Calculated properties

SnIn$_2$MgAs$_4$ [I-42m, no. 121], substitutional lead impurity at the indium site, 1/10 substitution by BEEF-vdW → theoretical HOMO-LUMO energy gap ΔE$_{HL}$ 0.000 eV
SnTi$_4$Te$_8$ [R-3m, no. 166] by r²SCAN → theoretical HOMO-LUMO energy gap ΔE$_{HL}$ 0.000 eV
TlSe-type GaInTe$_2$ by HSEsol → theoretical HOMO-LUMO energy gap ΔE$_{HL}$ 0.000 eV
perovskite ZnGeO$_3$ [Pnma, no. 62], substitutional selenium impurity at the zinc site, 1/8 substitution by r2SCAN0 → theoretical HOMO-LUMO energy gap ΔE$_{HL}$ 2.833 eV
ZrAg$_2$RbCsTe$_4$ [P2, no. 3], substitutional bismuth impurity at the tellurium site (site 1 of 2), 1/16 substitution by SCAN0 → theoretical HOMO-LUMO energy gap ΔE$_{HL}$ 1.702 eV, total spin magnetic moment of the cell 1 μ_B, largest local spin magnetic moment μ$_{spin}$ 0.316 μ_B
VMn2Se3 [Pm], Os substituting for Mn (8-fold site), 1 in 8 by rVV10 (remark: doubtful: the moment doesn't fit the electron count, so bands are partly filled on this k-mesh) → theoretical HOMO-LUMO energy gap ΔE$_{HL}$ 0.000 eV
Al$_6$C$_3$N$_2$ [R-3m, no. 166], substitutional platinum impurity at the aluminum site (next to 1 C and 3 N), 1/24 substitution by r2SCAN+rVV10 (remark: doubtful: the moment doesn't fit the electron count, so bands are partly filled on this k-mesh) → theoretical HOMO-LUMO energy gap ΔE$_{HL}$ 0.000 eV
Cu2HgSiSe2Te2 [C2], Sb substituting for Te, 1 in 8 by vdW-DF2 → theoretical HOMO-LUMO energy gap ΔE$_{HL}$ 0.000 eV
MoSc$_2$O$_6$ [P4$_2$/mnm, no. 136], neutral vacant scandium site, supercell of 36 atoms by DD-r2SCANH → theoretical HOMO-LUMO energy gap ΔE$_{HL}$ 2.410 eV, total spin magnetic moment of the cell 1 μ_B, largest local spin magnetic moment μ$_{spin}$ 0.977 μ_B
Sn$_2$CdMgK$_4$ [P-6m2, no. 187], substitutional rubidium impurity at the potassium site (next to 4 K, 3 Mg and 4 Sn), 1/16 substitution by GGA-PBEsol → theoretical HOMO-LUMO energy gap ΔE$_{HL}$ 0.000 eV
Sn$_2$Ge$_3$S$_2$Se$_3$ [Cm, no. 8], substitutional gallium impurity at the germanium site (site 1 of 3), 1/9 substitution by TASK → theoretical HOMO-LUMO energy gap ΔE$_{HL}$ 0.000 eV
stannite CdCu$_2$GeTe$_4$, substitutional silver impurity at the copper site, 1/8 substitution by evGW0@r2SCAN → theoretical HOMO-LUMO energy gap ΔE$_{HL}$ 0.270 eV
Al2Ge2O7 [P21/m], In substituting for Ge (site 1 of 2), 1 in 8 by mTASK → theoretical HOMO-LUMO energy gap ΔE$_{HL}$ 1.838 eV
Al$_2$In$_2$N$_3$P [Pm, no. 6], neutral indium on the phosphorus site (next to 2 Al and 2 In), supercell of 32 atoms by HSE06 → theoretical HOMO-LUMO energy gap ΔE$_{HL}$ 0.000 eV
c-BN, substitutional cobalt impurity at the boron site, x_Co = 3.7% by DD-RSH-CAM → theoretical HOMO-LUMO energy gap ΔE$_{HL}$ 0.000 eV, total spin magnetic moment of the cell 2 μ_B, largest local spin magnetic moment μ$_{spin}$ 2.297 μ_B
cubic ScN by r2SCAN-L → theoretical HOMO-LUMO energy gap ΔE$_{HL}$ 0.199 eV